DFT results

Within r²SCAN shifted to the HSE06 gap, monoclinic gadolinium pyrosilicate in C2/m is found to have a n at 589 nm along the indicatrix axis 4° from the crystallographic c axis of 1.72, a refractive index at 589 nm for light polarized along b of 1.77 and a refractive index at 589 nm nearly normal to the bc plane of 1.78. triclinic C13H13NO3S in P-1 was studied in r²SCAN+rVV10 shifted to the HSE06 gap, where its n at 589 nm along the indicatrix axis 18° from the crystallographic c axis equals 1.67, its principal refractive index at 589 nm (32° from b) equals 1.82 and its refractive index at 589 nm for light polarized at 46° to a equals 1.90. Within r²SCAN+rVV10 shifted to the HSE06 gap, monoclinic Cd(BF4)I in C2/m is found to have a refractive index at 589 nm for light polarized along b of 1.59, a refractive index at 589 nm for light polarized at 52° to a of 1.73 and a n at 589 nm along the indicatrix axis 19° from the crystallographic c axis of 1.85. Within r²SCAN shifted to the HSE06 gap, triclinic Bi3TaO7 in P-1 is found to have a n at 589 nm along the indicatrix axis 28° from the crystallographic c axis of 2.41, a refractive index at 589 nm for light polarized at 29° to a of 2.44 and a n (λ = 589 nm, E ⊥ ac) of 2.45. triclinic C9H12N8 in P-1 was studied in r²SCAN+rVV10 shifted to the HSE06 gap, where its refractive index at 589 nm for light polarized at 19° to a equals 1.53, its principal refractive index at 589 nm (32° from b) equals 1.95 and its n at 589 nm along the indicatrix axis 16° from the crystallographic c axis equals 1.99. Within r²SCAN shifted to the HSE06 gap, Ba3CaPa2N6 in C2/m is found to have a n at 589 nm along the indicatrix axis 36° from the crystallographic c axis of 2.94, a refractive index at 589 nm for light polarized along b of 3.00 and a refractive index at 589 nm for light polarized at 19° to a of 3.01. CaEuH2Cl2 in P4mm was studied in r²SCAN shifted to the HSE06 gap, where its no(589 nm) equals 2.01 and its c-axis refractive index at 589 nm equals 1.95. Cs2K2Cd3O5 in P-1 was studied in r²SCAN shifted to the HSE06 gap, where its principal refractive index at 589 nm (19° from b) equals 1.97, its refractive index at 589 nm for light polarized at 43° to a equals 2.02 and its n at 589 nm along the indicatrix axis 30° from the crystallographic c axis equals 2.04. trigonal TlInSiF6 in P3m1 was studied in r²SCAN shifted to the HSE06 gap, where its no(589 nm) equals 1.78 and its c-axis refractive index at 589 nm equals 1.76. Li2LaNpF8 in I-4 was studied in r²SCAN shifted to the HSE06 gap, where its no(589 nm) equals 1.53 and its c-axis refractive index at 589 nm equals 1.56. Within r²SCAN shifted to the HSE06 gap, tetragonal SrZrN2 in I41/amd is found to have a no(589 nm) of 2.88 and a c-axis refractive index at 589 nm of 3.26. orthorhombic Bi2GeS4 in Pnma was studied in r²SCAN+rVV10 shifted to the HSE06 gap, where its index of refraction along a at a wavelength of 589 nm equals 4.44, its refractive index at 589 nm for light polarized along b equals 4.37 and its c-axis refractive index at 589 nm equals 4.52. Within r²SCAN+rVV10 shifted to the HSE06 gap, monoclinic C8H10BrN3O2 in Cc is found to have a n at 589 nm along the indicatrix axis 41° from the crystallographic c axis of 1.69, a refractive index at 589 nm for light polarized at 21° to a of 1.90 and a refractive index at 589 nm for light polarized along b of 1.95. CH6N2O3 in Pbcn was studied in r²SCAN+rVV10 shifted to the HSE06 gap, where its index of refraction along a at a wavelength of 589 nm equals 1.56, its refractive index at 589 nm for light polarized along b equals 1.59 and its c-axis refractive index at 589 nm equals 1.53. Within r²SCAN shifted to the HSE06 gap, monoclinic Rb2Li2HfO4 in C2/m is found to have a c-axis refractive index at 589 nm of 1.79, a refractive index at 589 nm for light polarized along b of 1.84 and a n(589 nm) for E ⊥ bc of 1.84. Within r²SCAN+rVV10 shifted to the HSE06 gap, triclinic C12H14N2O7S in P-1 is found to have a refractive index at 589 nm for light polarized at 15° to a of 1.55, a n at 589 nm along the indicatrix axis 23° from the crystallographic c axis of 1.86 and a principal refractive index at 589 nm (26° from b) of 2.00. Within r²SCAN shifted to the HSE06 gap, orthorhombic RaFe2S3 in Amm2 is found to have an index of refraction along a at a wavelength of 589 nm of 3.89, a refractive index at 589 nm for light polarized along b of 3.56 and a c-axis refractive index at 589 nm of 2.65. Within r²SCAN+rVV10 shifted to the HSE06 gap, orthorhombic Ba4AsCl5 in Immm is found to have an index of refraction along a at a wavelength of 589 nm of 2.25, a refractive index at 589 nm for light polarized along b of 2.05 and a c-axis refractive index at 589 nm of 2.08. monoclinic Tl2InP2S7 in C2/m was studied in r²SCAN+rVV10 shifted to the HSE06 gap, where its refractive index at 589 nm for light polarized at 15° to a equals 2.54, its n at 589 nm along the indicatrix axis 34° from the crystallographic c axis equals 2.65 and its refractive index at 589 nm for light polarized along b equals 2.70. GeAs2O7 in P-1 was studied in r²SCAN shifted to the HSE06 gap, where its principal refractive index at 589 nm (43° from b) equals 1.74, its n at 589 nm along the indicatrix axis 28° from the crystallographic c axis equals 1.77 and its refractive index at 589 nm for light polarized at 43° to a equals 1.77. Within r²SCAN+rVV10 shifted to the HSE06 gap, tetragonal Cs2TlIF2 in P4/mmm is found to have a no(589 nm) of 1.83 and a c-axis refractive index at 589 nm of 2.02. Within r²SCAN+rVV10 shifted to the HSE06 gap, Cs2(SH)I in P21/m is found to have a refractive index at 589 nm nearly normal to the bc plane of 1.85, a refractive index at 589 nm for light polarized along b of 1.85 and a n at 589 nm along the indicatrix axis 4° from the crystallographic c axis of 1.88. monoclinic Sr3Co2O6 in C2/c was studied in r²SCAN+U shifted to the HSE06 gap, where its refractive index at 589 nm for light polarized along b equals 2.11, its n at 589 nm along the indicatrix axis 33° from the crystallographic c axis equals 2.12 and its refractive index at 589 nm for light polarized at 38° to a equals 2.41. Mn3FeCr2(PO4)6 in P1 was studied in r²SCAN+U shifted to the HSE06 gap, where its n at 589 nm along the indicatrix axis 45° from the crystallographic c axis equals 1.87, its principal refractive index at 589 nm (54° from b) equals 1.93 and its refractive index at 589 nm for light polarized at 14° to a equals 1.96.